Computed values

DFT (PBEsol) gives monoclinic GeMn2Si (space group P2_1) (-0.8% biaxial strain in the (001) plane) a longest Ge–neighbour distance in the first coordination sphere of 2.850 Å and an out-of-plane strain ε⊥ for the (001) orientation of 0.504 %. DFT (r2SCAN) gives TaVGe (space group Imma) (-0.8% uniaxial strain along [100]) a longest Ge–neighbour distance in the first coordination sphere of 2.947 Å and an average transverse strain of 0.224 %. hybrid DFT (HSE06) predicts that monoclinic AuGeInS2Se2 (space group C2) (-0.8% uniaxial strain along [100]) has a longest Ge–neighbour distance in the first coordination sphere of 2.369 Å and an average transverse strain of 0.161 %. DFT (r2SCAN) gives monoclinic AsGe2Mg2P3 (space group Pm) (-3% uniaxial strain along [001]) a longest Ge–neighbour distance in the first coordination sphere of 2.579 Å and an average transverse strain of 0.863 %.